{"compound": "Ba6Mg7H26", "space_group": "Immm", "system": "n-type conduction", "method": "HSE06+SOC", "thermoelectric power at 600 K and a carrier density of 1e+18 cm⁻³ [μV/K]": -623, "thermoelectric power at 600 K and a carrier density of 1e+19 cm⁻³ [μV/K]": -424, "thermoelectric power at 600 K and a carrier density of 1e+20 cm⁻³ [μV/K]": -227, "thermoelectric power at 600 K and a carrier density of 1e+21 cm⁻³ [μV/K]": -42}
{"compound": "SrMg2CrN4", "space_group": "Pmn21", "system": "holes", "method": "HSE06+SOC", "thermoelectric power at 600 K and a carrier density of 1e+18 cm⁻³ [μV/K]": 727, "thermoelectric power at 600 K and a carrier density of 1e+19 cm⁻³ [μV/K]": 530, "thermoelectric power at 600 K and a carrier density of 1e+20 cm⁻³ [μV/K]": 336, "thermoelectric power at 600 K and a carrier density of 1e+21 cm⁻³ [μV/K]": 172}
{"compound": "lithium ammonium monofluorophosphate (NH4LiPO3F)", "space_group": "P21/c", "system": "p-type carriers", "method": "r2SCAN+SOC", "remark": "The holes are so heavy that they may hop rather than move in bands, which the calculation assumes", "thermoelectric power at 600 K and a carrier density of 1e+18 cm⁻³ [μV/K]": 874, "thermoelectric power at 600 K and a carrier density of 1e+19 cm⁻³ [μV/K]": 676, "thermoelectric power at 600 K and a carrier density of 1e+20 cm⁻³ [μV/K]": 477, "thermoelectric power at 600 K and a carrier density of 1e+21 cm⁻³ [μV/K]": 279}
{"compound": "BaHf(AsO4)2", "space_group": "C2/m", "system": "holes", "method": "HSE06+SOC", "thermoelectric power at 600 K and a carrier density of 1e+18 cm⁻³ [μV/K]": 794, "thermoelectric power at 600 K and a carrier density of 1e+19 cm⁻³ [μV/K]": 595, "thermoelectric power at 600 K and a carrier density of 1e+20 cm⁻³ [μV/K]": 397, "thermoelectric power at 600 K and a carrier density of 1e+21 cm⁻³ [μV/K]": 202}
{"compound": "monoclinic terbium oxyhydroxide", "system": "n-type conduction", "method": "HSE06", "thermoelectric power at 600 K and a carrier density of 1e+18 cm⁻³ [μV/K]": -483, "thermoelectric power at 600 K and a carrier density of 1e+19 cm⁻³ [μV/K]": -288, "thermoelectric power at 600 K and a carrier density of 1e+20 cm⁻³ [μV/K]": -117}
{"compound": "HfFeIrAl", "space_group": "F-43m", "system": "n-type conduction", "method": "HSE06+SOC", "thermoelectric power at 600 K and a carrier density of 1e+18 cm⁻³ [μV/K]": -774, "thermoelectric power at 600 K and a carrier density of 1e+19 cm⁻³ [μV/K]": -576, "thermoelectric power at 600 K and a carrier density of 1e+20 cm⁻³ [μV/K]": -378, "thermoelectric power at 600 K and a carrier density of 1e+21 cm⁻³ [μV/K]": -185}
{"compound": "AgZnInTe3", "space_group": "Cm", "system": "holes", "method": "r2SCAN+SOC", "remark": "The undoped crystal's own electrons and holes change the coefficient by 10 μV/K or more up to 10¹⁸ per cm³ at 600 K and up to 10¹⁹ at 900 K, and the second set's often at heavier doping and lower temperature too. Those values hang on the gap, and on giving electrons and holes the same relaxation time. r2SCAN usually makes a gap too narrow. HSE06 gives these bands a gap of 0.87 eV", "thermoelectric power at 600 K and a carrier density of 1e+18 cm⁻³ [μV/K]": 513, "thermoelectric power at 600 K and a carrier density of 1e+19 cm⁻³ [μV/K]": 351, "thermoelectric power at 600 K and a carrier density of 1e+20 cm⁻³ [μV/K]": 180, "thermoelectric power at 600 K and a carrier density of 1e+21 cm⁻³ [μV/K]": 53}
{"compound": "Li(NH3)B3H8", "space_group": "Cc", "system": "p-type carriers", "method": "HSE06+SOC", "remark": "The holes are so heavy that they may hop rather than move in bands, which the calculation assumes", "thermoelectric power at 600 K and a carrier density of 1e+18 cm⁻³ [μV/K]": 800, "thermoelectric power at 600 K and a carrier density of 1e+19 cm⁻³ [μV/K]": 602, "thermoelectric power at 600 K and a carrier density of 1e+20 cm⁻³ [μV/K]": 403, "thermoelectric power at 600 K and a carrier density of 1e+21 cm⁻³ [μV/K]": 202}
{"compound": "ZnSbF7", "space_group": "Imma", "system": "p-type carriers", "method": "r2SCAN+SOC", "thermoelectric power at 600 K and a carrier density of 1e+18 cm⁻³ [μV/K]": 710, "thermoelectric power at 600 K and a carrier density of 1e+19 cm⁻³ [μV/K]": 512, "thermoelectric power at 600 K and a carrier density of 1e+20 cm⁻³ [μV/K]": 316, "thermoelectric power at 600 K and a carrier density of 1e+21 cm⁻³ [μV/K]": 133}
{"compound": "CdGaSbSe", "space_group": "R3m", "system": "p-type carriers", "method": "r2SCAN+SOC", "remark": "The undoped crystal's own electrons and holes change the coefficient by 10 μV/K or more up to 10¹⁸ per cm³ at 600 K and up to 10¹⁸ at 900 K, and the second set's often at heavier doping and lower temperature too. Those values hang on the gap, and on giving electrons and holes the same relaxation time. r2SCAN usually makes a gap too narrow. HSE06 gives these bands a gap of 0.74 eV", "thermoelectric power at 600 K and a carrier density of 1e+18 cm⁻³ [μV/K]": 419, "thermoelectric power at 600 K and a carrier density of 1e+19 cm⁻³ [μV/K]": 246, "thermoelectric power at 600 K and a carrier density of 1e+20 cm⁻³ [μV/K]": 117}
{"compound": "BaCa2As2", "space_group": "P-3m1", "system": "electrons", "method": "r2SCAN+SOC", "thermoelectric power at 600 K and a carrier density of 1e+18 cm⁻³ [μV/K]": -624, "thermoelectric power at 600 K and a carrier density of 1e+19 cm⁻³ [μV/K]": -426, "thermoelectric power at 600 K and a carrier density of 1e+20 cm⁻³ [μV/K]": -234, "thermoelectric power at 600 K and a carrier density of 1e+21 cm⁻³ [μV/K]": -81}
{"compound": "Mg(BF4)F", "space_group": "C2/c", "system": "n-type conduction", "method": "r2SCAN+SOC", "thermoelectric power at 600 K and a carrier density of 1e+18 cm⁻³ [μV/K]": -521, "thermoelectric power at 600 K and a carrier density of 1e+19 cm⁻³ [μV/K]": -324, "thermoelectric power at 600 K and a carrier density of 1e+20 cm⁻³ [μV/K]": -144}